Relaxed structures from a DFT study of interstitial H near the interface of HfSiO4 on Si(001)

They can include metastable forms and reference structures, such as a clean host or a free molecule. Learned potentials proposed many of the starting structures, and made any amorphous part.

A periodic cell (H9Hf38O176Si246, charge +1), relaxed in HSE06:
469
Lattice="10.8885 10.8885 0 -10.8885 10.8885 0 -1.2979 0.0441 32.6726" pbc="T T T"
O 1.188 3.935 0.097
O 3.596 6.818 0.1
O 1.188 14.824 0.096
O 3.595 17.705 0.098
O -1.643 12.315 0.162
O 9.245 12.313 0.162
Si 4.824 5.771 0.448
Si 4.823 16.659 0.447
Si 0.243 5.226 0.473
Si -5.263 10.247 0.461
Si 5.626 10.247 0.463
Si 0.243 16.115 0.471
Si -3.465 8.657 0.642
Si 7.424 8.657 0.643
Si -2.783 13.39 0.634
Si 8.106 13.389 0.634
Si 2.55 7.926 0.735
Si -0.54 11.234 0.707
Si 10.349 11.233 0.705
Si 2.549 18.814 0.732
Si 2.27 2.885 0.762
Si 2.27 13.774 0.761
Si -1.567 4.182 1.736
Si -1.567 15.072 1.736
Si -4.443 6.874 1.8
Si 6.446 6.875 1.802
Si -4.403 12.129 1.768
Si 6.486 12.13 1.769
Si 3.841 4.15 1.908
Si -7.046 9.525 1.861
Si 3.844 9.526 1.864
Si -1.706 9.574 1.895
Si 9.183 9.574 1.895
Si 3.841 15.038 1.907
Si 1.037 1.412 2.057
Si 1.102 6.728 2.068
Si 1.037 12.302 2.058
Si 1.102 17.616 2.067
Si -3.006 5.489 3.093
Si -3.004 16.378 3.094
Si -0.335 8.175 3.227
Si -8.422 10.881 3.234
Si 2.467 10.883 3.236
Si -5.698 13.571 3.152
Si 5.19 13.572 3.153
Si -0.334 19.063 3.227
Si -0.316 2.849 3.293
Si -5.768 8.148 3.285
Si 5.123 8.149 3.289
Si -3.037 10.919 3.287
Si 7.852 10.919 3.287
Si -0.316 13.739 3.294
Si 2.505 5.427 3.389
Si 2.505 16.316 3.388
Si -4.327 14.972 4.493
Si 6.56 14.973 4.494
Si -1.702 6.817 4.562
Si -4.394 9.531 4.615
Si 1.077 9.525 4.568
Si 6.498 9.533 4.62
Si -7.083 12.271 4.572
Si -1.668 12.318 4.603
Si 3.805 12.273 4.575
Si 9.22 12.316 4.604
Si -1.7 17.706 4.564
Si 1.078 20.411 4.569
Si 1.077 4.101 4.682
Si 3.819 6.826 4.699
Si 1.078 14.992 4.683
Si 3.819 17.714 4.699
Si -0.278 10.921 5.913
Si 10.611 10.919 5.912
Si -5.672 16.311 5.937
Si 5.215 16.313 5.939
Si 2.441 2.705 5.974
Si -0.318 5.488 5.954
Si -3.032 8.166 5.958
Si 2.417 8.197 5.983
Si 7.863 8.168 5.961
Si -5.747 10.909 5.954
Si 5.143 10.913 5.957
Si 2.443 13.598 5.977
Si -3.015 13.66 5.954
Si 7.872 13.66 5.953
Si -0.314 16.38 5.957
Si 2.419 19.085 5.985
Si -1.653 4.115 7.326
Si -4.362 6.797 7.337
Si 1.045 6.836 7.309
Si 9.251 9.55 7.271
Si -7.103 9.559 7.333
Si -1.648 9.553 7.263
Si 3.783 9.561 7.331
Si -9.816 12.241 7.327
Si 1.072 12.245 7.326
Si -4.373 12.275 7.288
Si 6.513 12.282 7.293
Si -7.068 14.975 7.285
Si -1.65 15.005 7.325
Si 3.819 14.981 7.292
Si -4.358 17.683 7.334
Si 1.051 17.724 7.315
Si 2.434 5.457 8.617
Si -0.312 8.2 8.645
Si -3.009 10.902 8.63
Si 7.884 10.905 8.625
Si 2.442 16.354 8.631
Si -0.289 2.736 8.67
Si -3.002 5.455 8.711
Si -5.738 8.177 8.678
Si 5.148 8.174 8.669
Si -8.46 10.903 8.707
Si 2.428 10.905 8.707
Si -5.722 13.624 8.65
Si -0.287 13.627 8.674
Si 5.169 13.636 8.661
Si -2.998 16.346 8.71
Si -0.292 19.093 8.66
Si -1.675 1.367 10.01
Si 1.101 4.106 10.001
Si -7.116 6.816 10.026
Si 3.764 6.808 10.007
Si -1.645 6.851 10.029
Si -9.823 9.523 10.047
Si -4.35 9.546 10.016
Si 1.035 9.532 10.021
Si 6.539 9.545 10.003
Si -7.066 12.282 10.017
Si -1.675 12.259 10.009
Si 3.818 12.29 10.02
Si -4.375 14.96 10.035
Si 1.105 14.998 10.004
Si -1.631 17.736 10.032
Si -4.383 4.09 10.055
Si -0.265 5.478 11.341
Si -3.04 2.694 11.402
Si -5.748 5.474 11.392
Si 2.372 8.141 11.369
Si -8.462 8.166 11.417
Si -3.008 8.188 11.407
Si -11.204 10.896 11.359
Si -5.707 10.921 11.367
Si -0.325 10.895 11.364
Si 5.192 10.923 11.355
Si -3.04 13.584 11.406
Si -8.4 13.661 11.363
Si 2.492 13.671 11.375
Si -5.767 16.325 11.357
Si -0.25 16.373 11.354
Si -2.997 19.091 11.394
Si -1.649 4.116 12.639
Si 3.755 9.578 12.618
Si -9.782 12.264 12.613
Si 1.098 12.27 12.612
Si -1.636 14.999 12.639
Si -4.396 6.832 12.749
Si -7.054 9.554 12.703
Si -4.359 17.66 12.682
Si 1.05 6.792 12.797
Si -1.665 9.558 12.781
Si -4.404 12.24 12.826
Si 6.477 12.246 12.832
Si -7.062 14.996 12.806
Si 3.83 15.015 12.807
Si 1.079 17.684 12.801
Si -1.644 20.439 12.784
Si -0.217 2.774 13.894
Si 4.931 8.009 13.877
Si -0.234 13.643 13.918
Si -3.034 5.404 14.024
Si -8.438 10.933 13.986
Si 2.431 10.93 13.99
Si -3.026 16.275 14.031
Si -5.719 8.244 14.128
Si -0.33 8.166 14.135
Si -0.301 19.06 14.138
Si 2.445 5.45 14.173
Si -3.052 10.857 14.193
Si 7.904 10.913 14.181
Si -5.736 13.632 14.225
Si 5.158 13.65 14.222
Si 2.475 16.364 14.193
H 5.75 9.079 14.792
Si -1.543 1.486 15.275
Si -1.594 12.337 15.266
Si 1.048 4.032 15.407
Si -1.803 6.825 15.413
Si -9.727 9.56 15.372
Si 1.135 9.557 15.363
Si 1.064 14.922 15.399
Si -1.777 17.707 15.396
Si -7.028 6.875 15.533
Si -7.215 12.273 15.49
Si 3.675 12.284 15.469
Si -4.273 4.079 15.558
Si 3.8 6.844 15.556
Si -4.282 14.96 15.559
Si -4.367 9.487 15.673
Si 6.747 9.674 15.895
Si -0.496 5.315 16.57
Si -11.009 11.081 16.561
Si -0.149 11.075 16.556
Si -0.488 16.184 16.568
Si -5.26 5.876 16.694
Si -5.258 16.788 16.665
Si -2.519 2.98 16.793
Si -8.147 8.532 16.811
Si 2.729 8.572 16.806
Si -5.991 10.79 16.816
Si 4.899 10.858 16.842
Si -2.526 13.852 16.79
Si -3.559 7.543 16.88
Si -8.875 13.323 16.869
Si 2 13.317 16.871
Si -3.51 18.41 16.887
O -1.519 4.214 17.236
O -1.524 15.09 17.216
O -9.976 12.143 17.318
O 0.896 12.138 17.29
O 3.882 9.657 17.445
O -7.046 9.65 17.504
O 0.325 6.204 17.649
H -0.907 10.329 17.589
H -0.913 21.228 17.575
O 0.303 17.075 17.661
O -2.676 2.048 18.089
H -5.643 5.505 18.078
O -5.533 11.701 18.104
O 5.327 11.756 18.136
O -2.675 12.946 18.101
H -5.645 16.47 18.061
O -8.818 8.212 18.264
O 2.084 8.255 18.268
O 2.344 13.829 18.361
O -8.532 13.859 18.351
O -3.244 7.535 18.486
O -3.231 18.394 18.49
Hf 0.594 7.18 19.294
Hf 0.588 18.062 19.299
O -7.729 11.545 19.619
O 3.146 11.534 19.641
Si -6.097 11.896 19.603
Si 4.771 11.907 19.641
O -0.968 8.569 19.764
O -11.217 11.34 19.823
O -0.312 11.342 19.834
O -0.972 19.452 19.768
Hf -7.69 9.431 19.9
Hf -2.054 1.728 19.959
O -1.058 5.896 20.003
Hf 3.198 9.431 19.959
Hf -2.052 12.616 19.964
Hf -9.353 13.008 19.998
Hf 1.52 13.002 20.019
O -1.068 16.777 20.016
O -6.736 7.745 20.059
O 4.168 7.748 20.058
O -0.105 3.267 20.155
O -5.791 13.346 20.217
O -0.115 14.154 20.162
O -6.526 15.951 20.249
O 1.974 6.268 20.281
O -9.619 9.226 20.32
O -3.384 11.288 20.306
O 7.497 11.286 20.302
O 5.08 13.35 20.261
O 4.341 15.95 20.261
O 1.954 17.152 20.304
O -2.549 3.65 20.431
Hf -2.641 7.295 20.362
O 1.268 9.21 20.351
O -2.557 14.533 20.45
Hf -2.637 18.175 20.382
Si -0.23 9.846 20.508
O -5.686 10.548 20.473
O 5.196 10.549 20.486
Si -0.229 20.737 20.498
Si -1.163 4.399 20.716
Si 3.536 6.388 20.713
Si -1.172 15.283 20.731
Si 3.52 17.28 20.722
Si -6.622 14.523 21.005
Si 4.243 14.533 21.031
O -8.165 14.085 21.085
O 2.702 14.087 21.104
O -3.295 8.992 21.265
O 7.594 8.99 21.271
Si -4.266 10.369 21.444
Si 6.625 10.366 21.449
O -3.828 6.235 21.66
O -3.828 17.122 21.669
O -9.5 11.85 21.881
O 1.389 11.846 21.9
O -7.72 9.774 22.05
O -1.563 1.661 22.1
O 3.168 9.777 22.075
O -0.623 9.913 22.065
O -1.557 12.548 22.108
O -0.615 20.801 22.057
O -0.93 4.743 22.289
O -7.269 6.614 22.296
O 3.625 6.613 22.289
O -1.592 7.368 22.338
O -0.932 15.627 22.303
O -1.592 18.254 22.345
O -5.97 14.773 22.5
O 4.9 14.789 22.519
O 5.738 9.246 22.612
O -5.148 9.254 22.606
Si -8.227 11.195 22.713
Si 2.663 11.201 22.74
O -3.969 11.461 22.657
O 6.921 11.456 22.66
O -7.067 12.255 22.927
O 3.823 12.26 22.94
Si -2.864 12.557 23.127
Si 8.021 12.561 23.124
Si -1.224 6.047 23.214
Hf -3.537 8.011 23.191
Si -1.224 16.933 23.225
Hf -3.539 18.896 23.203
Hf -4.324 5.045 23.338
Hf -6.75 8.205 23.34
Hf -11.074 11.286 23.314
Hf -0.188 11.281 23.325
Hf -4.32 15.921 23.345
O -3.546 3.113 23.363
Hf 4.144 8.192 23.356
O -3.533 14.002 23.373
O -5.147 6.971 23.891
O 5.742 6.966 23.904
O -8.795 7.996 24.038
O 2.097 7.992 24.042
O -2.63 5.914 24.052
O -9.048 10.905 24.091
O 1.84 10.908 24.114
O -2.631 16.804 24.06
O 0.051 6.196 24.166
Hf -6.331 13.582 24.207
Hf 4.567 13.59 24.222
O 0.051 17.085 24.175
O 8.912 11.891 24.349
O -1.979 11.884 24.354
O -3.033 9.135 24.661
O 7.855 9.141 24.663
Si 1.34 6.822 24.889
Si 1.343 17.715 24.89
O -0.24 10.027 24.959
O -5.227 12.211 25.023
O 5.667 12.207 25.027
O -0.239 20.924 24.952
O -5.258 4.39 25.171
O 2.43 5.665 25.226
O -6.921 9.222 25.18
O 3.968 9.223 25.186
O -5.263 15.273 25.166
O 2.431 16.559 25.231
O -7.887 14.014 25.337
O 3.005 14.017 25.343
Hf -9.151 9.442 25.728
Hf 1.737 9.435 25.739
Hf -2.032 10.318 25.809
Hf 8.86 10.327 25.806
Si 2.519 4.393 26.221
O 0.95 7.682 26.199
Si 2.52 15.286 26.225
O 0.951 18.58 26.198
Si -4.984 11.994 26.582
Si 5.907 11.995 26.587
Si -6.373 9.284 26.708
Si 4.517 9.285 26.712
O 1.068 4.274 26.948
O -3.452 11.564 26.918
O 7.44 11.57 26.922
O 1.068 15.164 26.95
O -1.066 1.178 26.966
O -1.069 12.061 26.967
O -5.254 8.178 27.081
O 5.634 8.176 27.082
O -5.839 10.746 27.087
O 5.054 10.746 27.093
Hf -5.178 4.433 27.227
O -9.696 10.648 27.207
O 1.185 10.636 27.22
Hf -5.18 15.318 27.224
O -5.254 13.392 27.306
O 5.629 13.394 27.305
O -1.916 9.176 27.42
O -1.916 20.07 27.416
O -7.743 9.121 27.532
O 3.146 9.121 27.535
O -7.301 15.502 27.452
O 3.587 15.506 27.456
O -3.264 4.723 27.749
O -3.266 15.613 27.745
Si -10.688 11.669 27.83
Si 0.196 11.665 27.835
O -9.767 12.905 28.412
O 1.119 12.902 28.41
Si -5.105 7.659 28.635
Si 5.785 7.658 28.636
O -5.712 6.151 28.653
Hf -2.491 11.987 28.683
Hf 8.402 11.989 28.685
O -5.712 17.039 28.652
Hf 0.591 4.096 28.791
Hf 0.59 14.982 28.791
O -1.326 3.209 28.892
Si -2.425 8.895 28.917
O -1.329 14.097 28.888
Si -2.423 19.786 28.913
Si -2.247 4.598 28.997
O -3.522 7.692 29.008
Si -2.248 15.486 28.993
O -3.521 18.583 29.006
O -0.928 5.605 29.076
O -7.362 11.736 29.082
O 3.526 11.734 29.082
O -0.929 16.493 29.074
O -11.482 11.191 29.192
O -0.6 11.194 29.198
O -3.051 10.271 29.476
O 7.842 10.273 29.477
O -6.001 8.568 29.599
O 4.887 8.567 29.599
Si -8.59 12.585 29.591
Si 2.297 12.583 29.59
O -5.636 14.708 29.552
O 5.253 14.709 29.553
Hf 3.673 5.044 29.714
O 1.61 5.714 29.654
Hf -7.551 9.786 29.689
Hf 3.337 9.785 29.693
Hf 3.672 15.932 29.714
O 1.608 16.601 29.655
O -1.098 8.507 29.835
O -3.72 12.968 29.787
O 7.169 12.969 29.786
O -1.096 19.395 29.83
O -9.285 8.786 29.937
O 1.602 8.784 29.94
O -8.49 14.197 29.898
O 2.398 14.195 29.897
O -3.166 4.55 30.339
O -3.168 15.439 30.335
Si -4.341 3.401 30.436
Hf 0.165 7.014 30.413
Si -4.341 14.29 30.435
Hf 0.164 17.901 30.41
O -9.321 11.557 30.618
O 1.567 11.555 30.617
Hf -10.706 10.1 30.751
Hf 0.18 10.099 30.753
O 3.966 5.384 31.603
O -7.046 10.264 31.586
O 3.842 10.263 31.589
O 3.965 16.271 31.603
O -0.948 6.097 31.743
O -0.95 16.985 31.741
H -4.335 8.301 31.948
H 6.553 8.301 31.949
O -4.771 14.077 31.968
O 6.117 14.074 31.968
O 0.407 8.421 32.069
O -11.93 10.784 32.072
O -1.041 10.784 32.075
O 0.406 19.308 32.066
H -9.224 13.119 32.334
H 1.663 13.118 32.334

A periodic cell (H9Hf38O176Si246, net moment 1 μB), relaxed in HSE06:
469
Lattice="10.8885 10.8885 0 -10.8885 10.8885 0 -1.2979 0.0441 32.6726" pbc="T T T"
O 1.199 3.932 0.093
O 3.603 6.815 0.099
O 1.199 14.819 0.094
O 3.605 17.702 0.099
O -1.634 12.31 0.162
O 9.252 12.309 0.16
Si 4.831 5.767 0.446
Si 4.832 16.655 0.445
Si 0.251 5.221 0.472
Si -5.255 10.243 0.458
Si 5.633 10.242 0.458
Si 0.251 16.108 0.474
Si -3.454 8.653 0.638
Si 7.432 8.652 0.642
Si -2.773 13.384 0.637
Si 8.114 13.384 0.635
Si 2.556 7.922 0.733
Si -0.532 11.229 0.708
Si 10.355 11.229 0.707
Si 2.557 18.81 0.732
Si 2.279 2.882 0.761
Si 2.28 13.769 0.76
Si -1.557 4.176 1.736
Si -1.557 15.065 1.739
Si -4.429 6.867 1.793
Si 6.455 6.869 1.801
Si -4.394 12.123 1.769
Si 6.494 12.123 1.769
Si 3.849 4.145 1.908
Si -7.036 9.52 1.861
Si 3.852 9.52 1.863
Si -1.697 9.568 1.894
Si 9.19 9.569 1.896
Si 3.851 15.032 1.907
Si 1.045 1.409 2.056
Si 1.111 6.722 2.068
Si 1.048 12.296 2.057
Si 1.112 17.61 2.068
Si -2.994 5.484 3.093
Si -2.995 16.373 3.095
Si -0.325 8.169 3.228
Si -8.413 10.878 3.233
Si 2.477 10.877 3.237
Si -5.689 13.566 3.153
Si 5.201 13.566 3.154
Si -0.325 19.059 3.227
Si -0.306 2.844 3.295
Si -5.752 8.139 3.279
Si 5.132 8.144 3.288
Si -3.027 10.911 3.287
Si 7.86 10.914 3.288
Si -0.303 13.731 3.295
Si 2.514 5.423 3.39
Si 2.517 16.31 3.388
Si -4.318 14.965 4.494
Si 6.572 14.967 4.495
Si -1.69 6.811 4.565
Si -4.38 9.519 4.614
Si 1.088 9.517 4.57
Si 6.507 9.527 4.622
Si -7.074 12.266 4.574
Si -1.655 12.307 4.602
Si 3.817 12.267 4.576
Si 9.23 12.312 4.604
Si -1.689 17.701 4.565
Si 1.088 20.408 4.569
Si 1.087 4.097 4.685
Si 3.829 6.82 4.701
Si 1.092 14.983 4.684
Si 3.837 17.707 4.694
Si -5.738 10.895 5.947
Si -0.266 10.912 5.917
Si 10.621 10.916 5.915
Si -5.663 16.306 5.939
Si 5.23 16.306 5.94
Si 2.451 2.703 5.979
Si -0.307 5.484 5.96
Si -3.016 8.16 5.964
Si 2.428 8.191 5.987
Si 7.873 8.162 5.963
Si 5.153 10.907 5.961
Si -3.004 13.649 5.95
Si 2.455 13.59 5.98
Si 7.884 13.654 5.957
Si -0.302 16.372 5.954
Si 2.439 19.081 5.974
Si -1.643 4.111 7.331
Si -4.349 6.791 7.34
Si 1.058 6.83 7.317
Si -1.626 9.541 7.274
Si -7.093 9.553 7.336
Si 3.794 9.555 7.337
Si -9.807 12.238 7.331
Si 1.086 12.235 7.33
Si -4.362 12.256 7.276
Si 6.524 12.275 7.297
Si -7.058 14.972 7.292
Si -1.637 14.993 7.32
Si 3.835 14.972 7.293
Si -4.347 17.677 7.335
Si 1.077 17.718 7.298
Si -1.628 20.435 7.273
Si 2.449 5.458 8.631
Si -2.999 10.892 8.627
Si 7.89 10.898 8.634
Si -5.71 13.6 8.636
Si 2.457 16.349 8.625
Si -0.261 19.087 8.638
Si -0.28 2.733 8.678
Si -2.99 5.452 8.718
Si -5.728 8.17 8.68
Si -0.284 8.196 8.666
Si 5.161 8.168 8.675
Si -8.452 10.898 8.711
Si 2.441 10.897 8.716
Si -0.275 13.619 8.673
Si 5.18 13.628 8.668
Si -2.984 16.333 8.703
Si -1.669 1.365 10.017
Si 1.111 4.106 10.009
Si -7.108 6.809 10.029
Si -1.629 6.846 10.039
Si 3.779 6.812 10.024
Si -9.819 9.52 10.049
Si -4.34 9.539 10.017
Si 6.545 9.537 10.015
Si -1.663 12.244 10.005
Si -7.059 12.279 10.02
Si 3.834 12.277 10.028
Si -4.362 14.93 10.013
Si 1.123 14.991 9.997
Si -1.59 17.724 9.996
Si -4.372 4.087 10.06
Si 1.074 9.518 10.053
Si -5.755 16.285 11.325
Si -0.232 16.363 11.346
Si -2.941 19.074 11.349
Si -3.034 2.695 11.412
Si -5.742 5.466 11.399
Si -0.247 5.48 11.358
Si -8.458 8.161 11.417
Si -2.996 8.185 11.413
Si 2.429 8.153 11.426
Si -11.206 10.887 11.367
Si -5.699 10.914 11.366
Si -0.313 10.888 11.364
Si 5.198 10.915 11.378
Si -3.025 13.571 11.401
Si -8.392 13.661 11.372
Si 2.502 13.666 11.372
Si -4.204 17.509 12.531
Si -1.637 4.114 12.647
Si -9.784 12.262 12.616
Si 1.091 12.282 12.605
Si -1.603 14.972 12.63
Si -7.05 9.551 12.701
Si 3.78 9.608 12.699
Si -4.389 6.829 12.751
Si 1.069 6.799 12.812
Si -1.651 9.555 12.787
Si -4.395 12.232 12.822
Si 6.487 12.244 12.837
Si -7.052 15.001 12.812
Si 3.835 15.004 12.816
Si 1.08 17.682 12.801
Si -1.659 20.436 12.789
H 5.854 7.517 13.516
Si -0.229 2.754 13.911
Si -0.22 13.637 13.917
Si -3.026 5.402 14.028
Si -8.439 10.927 13.985
Si 2.413 10.969 13.989
Si -2.972 16.231 14.02
Si -5.715 8.242 14.128
Si -0.313 19.051 14.136
Si 2.474 5.476 14.186
Si -0.312 8.176 14.153
Si -3.041 10.857 14.194
Si 7.837 10.856 14.197
Si -5.729 13.624 14.217
Si 5.151 13.631 14.238
Si 2.475 16.36 14.191
Si 4.845 8.575 14.473
Si -1.581 1.444 15.265
Si -1.582 12.335 15.268
Si 1.059 4.039 15.394
Si -1.794 6.827 15.415
Si -9.734 9.554 15.365
Si 1.164 9.568 15.373
Si 1.055 14.932 15.401
Si -1.807 17.719 15.399
Si -7.026 6.873 15.532
Si -7.216 12.273 15.486
Si 3.662 12.273 15.5
Si -4.278 14.957 15.54
Si -4.274 4.073 15.554
Si 3.791 6.855 15.623
Si -4.365 9.489 15.671
Si 6.531 9.561 15.767
Si -0.49 5.308 16.567
Si -11.02 11.073 16.556
Si -0.136 11.075 16.563
Si -0.506 16.199 16.558
Si -5.256 5.874 16.689
Si -5.253 16.764 16.679
Si -2.522 2.966 16.779
Si -8.151 8.532 16.805
Si 2.739 8.566 16.834
Si -5.994 10.792 16.812
Si -2.527 13.854 16.781
Si -3.556 7.543 16.875
Si 4.877 10.818 16.865
Si -8.884 13.326 16.86
Si 1.998 13.332 16.875
Si -3.565 18.437 16.874
O -1.51 4.195 17.214
O -1.526 15.092 17.212
O -9.986 12.145 17.299
O 0.893 12.152 17.309
O -7.051 9.651 17.504
O 3.837 9.672 17.601
H -0.903 10.336 17.595
H -0.896 21.218 17.587
O 0.311 6.184 17.67
O 0.294 17.081 17.656
O -2.678 2.06 18.093
H -5.639 5.509 18.075
O -5.542 11.703 18.104
O 5.301 11.77 18.139
O -2.684 12.955 18.099
H -5.601 16.376 18.069
O -8.821 8.215 18.262
O 2.033 8.275 18.292
O -8.548 13.855 18.348
O 2.332 13.855 18.367
O -3.252 7.541 18.486
O -3.245 18.415 18.48
Hf 0.576 7.182 19.301
Hf 0.576 18.067 19.29
O -7.74 11.549 19.618
Si -6.109 11.902 19.601
Si 4.757 11.919 19.643
O 3.129 11.561 19.674
O -0.981 8.576 19.774
O -11.215 11.352 19.824
O -0.328 11.351 19.84
O -0.978 19.462 19.764
Hf -7.7 9.435 19.886
Hf 3.173 9.436 19.88
Hf -2.061 1.737 19.954
O -1.084 5.899 20.011
Hf -2.062 12.629 19.96
Hf -9.37 13.011 19.992
Hf 1.512 13.015 20.014
O -1.081 16.787 20.01
O -6.744 7.751 20.065
O 4.135 7.755 20.075
O -0.12 3.275 20.158
O -5.807 13.354 20.213
O -0.134 14.161 20.159
O 1.945 6.266 20.3
O -9.625 9.233 20.316
O -3.395 11.299 20.309
O 7.5 11.294 20.307
O 5.071 13.361 20.27
O -6.553 15.96 20.251
O 4.332 15.96 20.263
O 1.943 17.16 20.3
O -2.565 3.652 20.447
Hf -2.652 7.305 20.36
O 1.258 9.228 20.372
Hf -2.651 18.193 20.359
Si -0.239 9.856 20.514
O -5.696 10.556 20.473
O 5.191 10.563 20.484
O -2.574 14.545 20.452
Si -0.234 20.746 20.494
Si -1.18 4.404 20.724
Si 3.508 6.394 20.724
Si -1.186 15.294 20.726
Si 3.507 17.286 20.722
Si -6.641 14.53 21
Si 4.23 14.541 21.031
O -8.181 14.084 21.084
O 2.688 14.104 21.109
O -3.308 8.999 21.266
O 7.582 8.999 21.262
Si -4.276 10.378 21.442
Si 6.613 10.378 21.441
O -3.839 6.243 21.665
O -3.838 17.132 21.659
O -9.507 11.856 21.884
O 1.371 11.86 21.907
O -7.729 9.779 22.049
O -1.564 1.669 22.107
O 3.165 9.784 22.071
O -0.645 9.926 22.07
O -1.572 12.563 22.114
O -0.621 20.807 22.054
O -0.941 4.749 22.297
O -7.287 6.619 22.298
O 3.607 6.607 22.302
O -1.605 7.376 22.346
O -0.941 15.639 22.297
O -1.604 18.265 22.344
O -5.984 14.781 22.493
O 4.888 14.799 22.522
O -5.16 9.259 22.608
O 5.734 9.26 22.61
Si -8.233 11.199 22.712
Si 2.652 11.201 22.728
O -3.98 11.463 22.66
O 6.914 11.465 22.657
O -7.071 12.257 22.929
O 3.806 12.268 22.942
Si -2.881 12.566 23.129
Si 8.015 12.567 23.123
Si -1.236 6.053 23.22
Hf -3.55 8.017 23.191
Si -1.237 16.943 23.219
Hf -3.551 18.907 23.19
Hf -4.334 5.051 23.334
Hf -6.763 8.212 23.334
Hf 4.119 8.215 23.326
Hf -11.081 11.293 23.308
Hf -0.199 11.296 23.321
Hf -4.339 15.944 23.326
O -3.554 3.119 23.367
O -3.569 14.002 23.377
O -5.16 6.976 23.89
O 5.73 6.975 23.886
O -8.808 8 24.038
O 2.079 7.998 24.038
O -2.642 5.918 24.058
O -9.054 10.908 24.092
O 1.831 10.91 24.109
O -2.645 16.804 24.053
O 0.038 6.199 24.175
Hf -6.317 13.584 24.198
Hf 4.558 13.59 24.214
O 0.036 17.091 24.176
O -1.994 11.892 24.357
O 8.903 11.894 24.35
O -3.046 9.137 24.667
O 7.848 9.139 24.664
Si 1.331 6.827 24.889
Si 1.329 17.719 24.89
O -0.249 10.038 24.96
O -5.229 12.205 25.027
O 5.664 12.213 25.025
O -0.244 20.929 24.951
O -5.264 4.395 25.175
O 2.421 5.671 25.228
O -6.931 9.224 25.181
O 3.958 9.219 25.178
O -5.268 15.284 25.167
O 2.418 16.563 25.233
O -7.876 14.021 25.328
O 3.001 14.022 25.343
Hf -9.16 9.446 25.722
Hf 1.727 9.442 25.727
Hf -2.041 10.325 25.803
Hf 8.852 10.328 25.799
Si 2.523 4.394 26.215
O 0.944 7.689 26.2
Si 2.516 15.29 26.224
O 0.942 18.585 26.198
Si -4.989 11.995 26.586
Si 5.902 11.996 26.583
Si -6.379 9.284 26.707
Si 4.512 9.282 26.702
O 1.072 4.266 26.946
O -3.457 11.568 26.925
O 7.436 11.572 26.921
O -1.069 1.179 26.968
O -1.072 12.065 26.971
O 1.066 15.164 26.954
O -5.26 8.176 27.079
O 5.629 8.173 27.075
O -5.841 10.744 27.091
O 5.053 10.742 27.083
Hf -5.18 4.431 27.22
O -9.696 10.648 27.208
O 1.186 10.639 27.219
Hf -5.18 15.321 27.212
O -5.26 13.394 27.306
O 5.623 13.392 27.307
O -1.917 9.185 27.42
O -7.301 15.504 27.45
O -1.915 20.077 27.416
O -7.744 9.119 27.538
O 3.146 9.121 27.535
O 3.584 15.509 27.455
O -3.264 4.719 27.745
O -3.265 15.61 27.743
Si -10.69 11.667 27.83
Si 0.195 11.665 27.834
O -9.77 12.902 28.414
O 1.118 12.901 28.413
Si -5.105 7.658 28.631
Si 5.785 7.656 28.628
O -5.708 17.035 28.649
O -5.708 6.148 28.651
Hf -2.491 11.985 28.686
Hf 8.4 11.985 28.683
Hf 0.593 4.093 28.787
Hf 0.589 14.98 28.794
O -1.326 3.208 28.891
Si -2.424 8.896 28.915
O -1.33 14.096 28.892
Si -2.423 19.785 28.911
Si -2.247 4.595 28.993
O -3.521 7.693 29.002
Si -2.25 15.485 28.992
O -3.52 18.582 28.997
O -0.928 5.603 29.072
O -7.363 11.734 29.083
O 3.527 11.732 29.08
O -0.93 16.491 29.074
O -11.484 11.188 29.193
O -0.599 11.191 29.198
O -3.05 10.269 29.482
O 7.84 10.27 29.479
O -6 8.564 29.6
O 4.889 8.563 29.596
Si -8.591 12.582 29.591
Si 2.298 12.58 29.588
O -5.639 14.703 29.56
O 5.252 14.705 29.558
Hf 3.676 5.041 29.711
O 1.61 5.712 29.652
Hf -7.55 9.782 29.687
Hf 3.339 9.781 29.685
Hf 3.674 15.929 29.711
O 1.608 16.598 29.657
O -1.097 8.504 29.832
O -3.72 12.967 29.789
O 7.171 12.968 29.785
O -1.097 19.392 29.83
O -9.285 8.782 29.937
O 1.604 8.78 29.936
O -8.49 14.195 29.897
O 2.399 14.193 29.896
O -3.166 4.55 30.335
O -3.17 15.439 30.334
Si -4.339 3.4 30.435
Hf 0.166 7.01 30.409
Si -4.341 14.289 30.437
Hf 0.163 17.898 30.411
O -9.322 11.554 30.619
O 1.569 11.552 30.616
Hf -10.705 10.095 30.75
Hf 0.184 10.095 30.751
O 3.969 5.382 31.6
O -7.041 10.261 31.584
O 3.847 10.258 31.584
O 3.969 16.268 31.6
O -0.944 6.092 31.741
O -0.946 16.979 31.743
H -4.323 8.302 31.943
H 6.561 8.294 31.948
O -4.763 14.074 31.973
O 6.125 14.072 31.97
O 0.412 8.415 32.066
O -11.925 10.777 32.073
O -1.034 10.777 32.075
O 0.411 19.302 32.066
H -9.214 13.114 32.335
H 1.673 13.114 32.332
